Simulation summary

polar o-HfO<sub>2</sub> co-doped on the cation sublattice with Mg (3.12%) and W (3.12%) (cell and ions relaxed to zero stress, single Hf<sub>30</sub>MgWO<sub>64</sub> SQS cell, single-domain state, 1 along the long axis, 3 along P measured from the fluorite phase) was studied in r2SCAN+rVV10 (remark: not checked against measurements), where its stiffness tensor element c<sub>44</sub> equals 94 GPa, its stiffness tensor element c<sub>55</sub> equals 94 GPa and its stiffness tensor element c<sub>66</sub> equals 134 GPa.
An In atom (bonded to 6 O; 3.41 Å from the defect) at interstitial H (charge -1; as a hydroxyl; nearest metals In at 2.6 Å, In at 2.6 Å, In at 2.7 Å, In at 2.7 Å and In at 3.1 Å) in amorphous indium gallium oxide with an atomic In:Ga ratio of 3:1 was studied in HSE06 on r2SCAN geometries (remark: such values missed their lab check, which had only other elements; a learned potential made the glass; metals trap two of the electrons, and in HSE06 such forms are almost never as stable as charge +1; includes a lasting rearrangement of the glass), where its ¹¹⁵In C_Q equals 169 MHz.
The ligand transfer F* + Al(C2H5)3 → C2H5* + AlF(C2H5)2, which hands C2H5 to a top Ga atom (originally bonded to 5 F) on GaF<sub>3</sub>(01-12) slab at its fivefold-coordinated site (A = 2.01 nm² per surface cell) was studied in transition-state theory on rev-vdW-DF2//r2SCAN+rVV10 (remark: r2SCAN+rVV10 missed its lab check on barriers; a lower path may exist; the products lie above the transition state), where its log10 k (k in s⁻¹) at 150 °C, starting from the adsorbed state equals 6.7, its log10 k (k in s⁻¹) at 250 °C, starting from the adsorbed state equals 7.8 and its log10 k (k in s⁻¹) at 350 °C, starting from the adsorbed state equals 8.6.
Within ωB97M-V//ωB97X-D3(BJ), Ga(C<sub>2</sub>H<sub>5</sub>)<sub>3</sub> + CH<sub>3</sub>C(O)OH → Ga(CH<sub>3</sub>C(O)O)(C<sub>2</sub>H<sub>5</sub>)<sub>2</sub> + C<sub>2</sub>H<sub>6</sub> (protonolysis, gas phase) is found to have a quantum tunnelling correction factor at 100 °C from the Eckart model for the highest transition state of 1, a quantum tunnelling correction factor at 200 °C from the Eckart model for the highest transition state of 1, a quantum tunnelling correction factor at 300 °C from the Eckart model for the highest transition state of 1 and a quantum tunnelling correction factor at 400 °C from the Eckart model for the highest transition state of 1.
Within HSE06 on r2SCAN geometries, an O atom (bonded to 2 In and 2 Zn; 2.72 Å from the defect) at an O vacancy with one H 3.9 Å away (charge -1; as H on metal; the missing O was bonded to 1 In and 3 Zn; the metals nearest to the vacant site are In at 1.7 Å, Zn at 1.8 Å, In at 2.4 Å, In at 2.5 Å and Zn at 3.2 Å) in amorphous indium zinc oxide with an atomic In:Zn ratio of 1:2 (remark: such values missed their lab check; a learned potential made the glass; it may ionize in a larger cell; metals trap two of the electrons, and in HSE06 such forms are almost never as stable as charge +1; includes a lasting rearrangement of the glass) is found to have a nuclear quadrupole coupling constant C_Q of ¹⁷O of 2.57 MHz.
Within LC-ωPBE-D3(BJ)/SMD//B3LYP-D4 with no outer waters and a literature proton hydration energy, aqueous [Ag(C<sub>2</sub>O<sub>4</sub>)(H<sub>2</sub>O)<sub>2</sub>]⁻ ⇌ [Ag(C<sub>2</sub>O<sub>4</sub>)(OH)]²⁻ + H<sub>2</sub>O + H⁺ (ligand, in any protonation state: oxalate) (remark: the same calculation in ωB97M-V/SMD missed its lab check; the method's mean absolute error on like measurements is 4.1 log units) is found to have a −log K<sub>a</sub> at 25 °C of 13.6.
Within DD-r2SCAN, a hydrogen interstitial defect in ZnTe (N↑ − N↓ equivalent to 0 μB at q = +1 and 1 μB at q = 0) (remark: one charge is never the lowest (negative U); such values missed their lab check) is found to have an energy released on relaxing charge state +1 from the equilibrium geometry of charge state 0 to its own of 0.73 eV, an electron–phonon coupling strength (Huang–Rhys factor) in charge state +1, from the geometry of charge state 0 of 34, an effective vibrational energy ħΩ of the charge +1 state along the +1/0 configuration coordinate of 21 meV, an energy released on relaxing charge state 0 from the equilibrium geometry of charge state +1 to its own of 0.76 eV, an electron–phonon coupling strength (Huang–Rhys factor) in charge state 0, from the geometry of charge state +1 of 36 and an effective vibrational energy ħΩ of the charge 0 state along the +1/0 configuration coordinate of 21 meV.
Within HSE06-D3(BJ)//r2SCAN+rVV10, the etch step (*Si)2(*SiCl)SiCl → the surface without it + SiCl2(g) (SiCl2 leaving, with its neighbour's Cl; doped with As; As in place of a subsurface Si, two bonds from the site) on Si(100)-(2×1), with one Cl on each dimer atom (1.18 nm² cell) (remark: its k-points omit Γ, so the gap may be too wide; the saddle covers only part of the step) is found to have a theoretical transition-state bandgap of the thin slab with surface states of 1.14 eV.
The complex formed by a phosphorus-for-germanium substitution and a phosphorus-for-silicon substitution in zinc-blende SiGe (an ordered alloy, charge +1, spin 1/2, about C3v symmetry, nucleus: Si with 1 P at 2.30 Å and 3 Ge at 2.40 to 2.42 Å, 4.03 Å from the atom with the most spin, mean of 3 alike) was studied in HSE, where its Voronoi spin population of the atom equals 0.019 electrons, its PAW-sphere s spin population of the atom equals -0.001 electrons, its p-orbital spin population in the atom's PAW sphere equals -0.001 electrons and its atomic d spin population ρ<sub>d</sub> (PAW sphere) equals 0.003 electrons.
Within r2SCAN on r2SCAN+rVV10 geometries, a C atom (bonded to H, N and C; one of 2 alike) of intact adsorbed pyridine on bare hexagonal La2O3(0001) (coverage 0.83 per nm²) (remark: a little less sure, as it converged slowly) is found to have a C Bader charge (core-hole state, incl. hole charge) of -0.72 e and an adsorbate Bader electron gain in the core-hole state (overstates charge transfer) of 0.18.
Si–Ge bond cleavage in SiH<sub>2</sub>(GeH<sub>3</sub>)-GeH<sub>3</sub> (a cluster model of SiGe) by F⁻ in aqueous solution (4 extra explicit H2O, [etchant] = 1 M, associative pathway) was studied in ωB97M-V/C-PCM//B3LYP-D4 (remark: this method missed its lab check; ωB97M-V's barriers for Ge and SiGe are far above those from measured etch rates), where its Δ‡G at 25 °C (greatest increase from the reactants or any preceding local minimum) equals 66.6 kJ/mol and its log10 of the pseudo-first-order Eyring rate constant per bond in s⁻¹ at 25 °C and 1 mol/L etchant equals 1.1.
the reactant-side complex (gas-phase insertion, NiCl<sub>2</sub> + SiHCl → Ni(SiHCl<sub>2</sub>)Cl) (on the triplet surface) was studied in PW6B95-D3(BJ)//ωB97X-D3(BJ) (remark: not checked against measurements), where its relative enthalpy ΔH at 298 K (isolated reactants taken as zero) equals -114.2 kJ/mol.